According to HSE06, the (100) surface of GaAl4N5 (I-4) (13.9 Å film) has an ionization energy of 6.46 eV.
According to GAM, the (010) face of orthorhombic Zn3Hg2Se4Te (Imm2) (6.3 Å slab) has an ionization energy of 4.74 eV.
At the r2SCAN+D3(BJ) level, a two-dimensional (2D) nanosheet of monoclinic HfSSe (C2/m) (1 monolayer) shows an ionization energy of 6.12 eV.
At the LDA level, a thin (001)-oriented layer of NaP (ca. 10 Å thick) shows an ionization energy of 2.88 eV.
At the HSE06 level, the (001) face of monoclinic SnY2Te4 (C2/m) (20.3 Å slab) shows an ionization energy of 5.40 eV.
According to PBEsol, the (100) face of tetragonal CdCsAs (P4/nmm) (13.8 Å slab) has an ionization energy of 2.89 eV.
According to HISS, a neutral sulfur vacancy defect (site 6 of 7) in a sheet of Mo3Nb2S7Se3 (30 atoms/cell) (remark: doubtful) has an ionization energy of 6.52 eV.
At the MS-PBEl level, a two-dimensional (2D) nanosheet of monoclinic Ga3In3S2Te4 (Cm) (2-layer slab) shows an ionization energy of 5.28 eV.
According to HSEsol, a two-dimensional (2D) nanosheet of monoclinic MoWS3Se (C2/m) (2-layer slab) has an ionization energy of 6.05 eV.
According to vdW-DF2, the (100) surface of Rb5Cl4I (C2/m) (13.6 Å film) has an ionization energy of 4.73 eV.
According to HSE06, the (11-20) surface of ZnSe (R3m) (4.0 Å film) has an ionization energy of 6.53 eV. In experiments on ZnSe (F-43m), the ionisation energy is 6.82 eV (vacuum-cleaved surface).
According to r²SCAN, the (001) face of orthorhombic GaSc4N5 (Immm) (7.8 Å slab) has an ionization energy of 3.26 eV.
At the r2SCAN+D3(BJ) level, a sheet of ScSbSeTe2 (C2/m) (1 layer) shows an ionization energy of 5.43 eV.
According to r²SCAN, the (11-20) face of hexagonal Ag2Ba2AsSb (P-6m2) (4.7 Å slab) has an ionization energy of 3.64 eV.
At the PBEsol level, a sheet of ZrS3 (P21/m) (2 layers) shows an ionization energy of 5.89 eV.
At the HSE06 level, the (10-10) face of hexagonal BiCa (P6_3/mmc) (4.2 Å slab) shows an ionization energy of 2.88 eV.
According to WC, the (010) face of monoclinic Tl2NaKO2 (Cm) (5.3 Å slab) has an ionization energy of 3.14 eV.
According to r²SCAN, the (010) surface of MgZn4Se4Te (Cm) (4.1 Å film) has an ionization energy of 6.06 eV.
At the r²SCAN level, the (100) surface of AcHO2 (P21) (4.2 Å film) shows an ionization energy of 4.73 eV.
At the r²SCAN level, the (11-20) surface of BaPbF6 (R-3) (7.4 Å film) shows an ionization energy of 9.78 eV.
According to HSE06, the (100) face of tetragonal Zn4CdTe5 (I-4) (19.4 Å slab) has an ionization energy of 5.77 eV.
At the LDA level, the (110) face of cubic RhZrAs (F-43m) (8.5 Å slab) shows an ionization energy of 4.21 eV.
At the r²SCAN level, the (110) surface of In2SbBi (I-42d) (9.4 Å film) shows an ionization energy of 4.53 eV.
According to PBEsol, the (11-20) face of trigonal ZnCdBa2O2S2 (P3m1) (4.1 Å slab) has an ionization energy of 4.44 eV.